Calculated properties

tetragonal IrCrTi₂ (P4/mmm, No. 123); r²SCAN; volume magnetization μ0M 0.18 T; spin polarisation P(EF) -68 %
monoclinic As₂Se₂S (C2/m, No. 12); r2SCAN+rVV10 shifted to the HSE06 gap; static refractive index n(0) 3.83; high-frequency dielectric constant 14.7; 589 nm refractive index 4.56; long-wavelength birefringence 0.783; birefringence at 589 nm 1.230; direct-transition absorption onset at α = 1 × 10⁴ cm⁻¹ 1.30 eV [experimental value: As2Se2S (amorphous): refractive index 2.7 (at 1550 nm)]
tetragonal SnAlPd₂La (P4/nmm, No. 129); r²SCAN; real part of the dielectric function at 633 nm -11; imaginary permittivity ε″ at 633 nm 13
ErVO4 (I41/a); r²SCAN; hole effective mass mh* in the (001) plane 2.1 m₀; mh* along c 11 m₀
monoclinic Zn₃Rh₂Sr₄ (C2/m, No. 12); r²SCAN; Bader volume averaged over Sr sites 26.4 Å3; Bader volume averaged over Rh sites 28.5 Å3; Bader volume averaged over Zn sites 26.5 Å3
orthorhombic Al₆Cu₅Ni (Cmmm, No. 65); r²SCAN; perceptual lightness L* 87; color coordinate a* 0.00; b* (CIELAB color) 0.00; colour coordinate C* (CIELAB) 1
monoclinic Al₃Ni₆Mg (P2₁/m, No. 11); r²SCAN; ⟨q_Bader⟩(Mg) 1.58 e; ⟨q_Bader⟩(Ni) -1.23 e; ⟨q_Bader⟩(Al) 1.94 e
Co6ZnAl5 (Cmmm); r²SCAN; average volume per atom 11 Å3/atom
trigonal Y₃TeSe₂ (P3̄m1, No. 164); r2SCAN+rVV10; real part of the dielectric function at 633 nm -4.7; imaginary permittivity ε″ at 633 nm 3.3
tetragonal Cu₂RhFe (I4̄m2, No. 119); r²SCAN; perceptual lightness L* 81; color coordinate a* 2; b* (CIELAB color) -4; colour coordinate C* (CIELAB) 4
CoPO4 (I-4); r2SCAN+U; hole effective mass mh* in the (001) plane 5.9 m₀; mh* along c 2.7 m₀
cubic PtNi₃O (Pm3̄m, No. 221); r²SCAN; Fermi-level density of states g(EF) in the presence of SOC 0.67 per eV per atom; cohesive energy with SOC 4.59 eV atom⁻¹
trigonal Pu₂LiCs₃Br₉ (P3̄m1, No. 164); r2SCAN+U; average volume per atom 37 Å3/atom
orthorhombic AlV (Cmmm, No. 65); r²SCAN (remark: metallic, and in good metals electrons carry most of the heat); electronic contribution to the thermal conductivity at 300 K (Wiedemann–Franz law) 59 W/(m K); B/G 1.38; vl 7.07 km/s; transverse speed of sound 4.29 km/s; average speed of sound 4.75 km/s; θ_Debye 579 K; κ_min 1.5 W/(m K)
HfTa2Se6 (C2/m); r2SCAN+rVV10; D(EF) 0.51 per eV per atom
monoclinic Be₂RbBr₅ (C2, No. 5); r2SCAN+rVV10; E above hull 0.0 meV per atom; E_coh 3.39 eV atom⁻¹; ρ 3.78 g/cc
orthorhombic Ir₂CaO₆ (Pnma, No. 62); HSE06; maximum absolute site-projected moment within Ir spheres 0.75 Bohr magnetons; maximum absolute site-projected moment within O spheres 0.36 Bohr magnetons
K2Tl3InBr6 (C2/m); HSE06; theoretical direct band gap 2.80 eV; theoretical electronic band gap Eg with SOC included 2.67 eV; theoretical direct gap Eg,dir with spin-orbit coupling included 2.67 eV
orthorhombic Pt₂PdIrBa₈ (Cmmm, No. 65); r²SCAN; ⟨q_Bader⟩(Ba) 0.93 e; ⟨q_Bader⟩(Ir) -2.08 e; ⟨q_Bader⟩(Pd) -1.68 e; ⟨q_Bader⟩(Pt) -1.83 e
Tl3UGe2Te6 (C2/m); r2SCAN+rVV10 shifted to the HSE06 gap; theoretical absorption onset energy minus bandgap 0.34 eV; direct-transition absorption onset at α = 10 × 10⁴ cm⁻¹ 1.01 eV; direct absorption coefficient at 589 nm 26 per μm; maximum theoretical PV efficiency for a 0.5-micrometer-thick absorber (direct absorption only) 13.2 %
KOsONCl5 (P21/m); r2SCAN+rVV10; E above hull 17 meV per atom; E_coh 3.67 eV atom⁻¹; ρ 3.37 g/cc; formation energy per atom including spin-orbit coupling -1.028 eV atom⁻¹
orthorhombic TaZr₁₄Sc (Amm2, No. 38); r²SCAN; Ta quadrupolar coupling constant CQ (absolute value) 479 MHz; highest-frequency Ta NQR line 98.2 MHz
monoclinic ZnN₂H₄Te (P2₁, No. 4); r2SCAN+rVV10; in-plane effective electron mass m*e,∥ 0.36 m₀; density-of-states mass of conduction electrons 0.82 m₀; effective conduction band density of states (300 K) 1.9e+19 cm⁻³; energy distance from the lowest conduction band to the next 0.25 eV; effective mass of holes 0.46 m₀; hole mass mh along the layers 0.30 m₀
Hf4IrPd (P4/mcc); r²SCAN; volume-normalized absorption cross section of a small nanosphere in water (400–700 nm) 17 μm²/μm³; volume-normalized absorption cross section of a small nanosphere in water (700–1350 nm) 4.3 μm²/μm³
monoclinic Nd₅O₁₀Te₂Cl₃ (C2/m, No. 12); r²SCAN; B/G 2.15; vl 4.14 km/s; transverse speed of sound 2.22 km/s; average speed of sound 2.48 km/s; θ_Debye 279 K; κ_min 0.68 W/(m K)
tetragonal IrCaP (I4₁md, No. 109); r²SCAN; theoretical band gap 0.0 eV
MgNiAl5 (P4/mmm); r²SCAN; ρλ product along the least favorable axis 13.2 ×10⁻¹⁶ Ω m²
GaAl3N4 (P-43m); r²SCAN; density-of-states mass of conduction electrons 1.0 m₀; effective conduction band density of states (300 K) 2.6e+19 cm⁻³; energy distance from the lowest conduction band to the next 0.00 eV; effective mass of holes 1.3 m₀; valence-band density-of-states effective mass 7.9 m₀; valence-band effective DOS at 300 K 5.6e+20 cm⁻³
triclinic HgRb₄P₂S₈ (P1̄, No. 2); r2SCAN+rVV10; principal EFG component Vzz at the P site 3.75 ×10²¹ V/m²; EFG asymmetry (P) 0.12
CsCuGaF6 (Imma); r2SCAN+U; formation energy per atom -2.7 eV atom⁻¹
orthorhombic ZnIr₆Zr₅ (Immm, No. 71), recoil-free γ-ray resonance absorption by iridium-193; r²SCAN; average Mössbauer isomer shift (IS) referenced to iridium metal 1.01 mm/s
α-Mo₃Eu₂O₁₂; r²SCAN; C11 138 GPa; C12 53.4 GPa; C13 60.9 GPa; C22 85.3 GPa; C23 27.4 GPa; C33 114 GPa